Calculated properties

silver aluminium selenide (AgAlSe$_{2}$) (Ibam) by r2SCAN+D4 (remark: doubtful: it includes the strain energy of another functional's geometry) => formation energy from the elements -0.66 eV per atom
GdInCl$_{6}$ (C2/c) by rev-vdW-DF2 => formation energy from the elements -1.84 eV per atom
RePdO$_{4}$ (P2$_{1}$/c) by r²SCAN (remark: doubtful) => formation energy from the elements -1.18 eV per atom
ScPt$_{2}$Zn (P4/mmm) by HSE06 (remark: doubtful: it includes the strain energy of another functional's geometry) => formation energy from the elements -1.12 eV per atom
IrNi6Au (P4/mmm) by r²SCAN (remark: doubtful: it includes the strain energy of another functional's geometry) => formation energy from the elements 0.05 eV per atom
ordered Hf$_{0.5}$Ti$_{0.5}$AuCuIn (I-4) by BEEF-vdW => formation energy from the elements -0.09 eV per atom
ErSeBr (Pmmn) by rVV10 (remark: not the ground state; doubtful) => formation energy from the elements -1.97 eV per atom
AlMoCo$_{10}$ (R-3) by SevenNet-l3i5 (machine-learned potential) => formation energy from the elements -0.09 eV per atom